{"compound": "Sr2NbZrO6", "space_group": "P4/mmm", "method": "DFT (PBEsol)", "N(E) within ~0.2 eV of EF [states/eV per atom]": 0.211}
{"compound": "CuZr", "space_group": "Pm-3m", "system": "+1% uniaxial strain along [110]", "method": "DFT (LDA)", "N(E) within ~0.2 eV of EF [states/eV per atom]": 1.277, "average vF [10⁵ m/s]": 3.233, "strain energy per atom [meV per atom]": 0.319, "applied uniaxial stress (σ > 0 for tension) [GPa]": 0.761}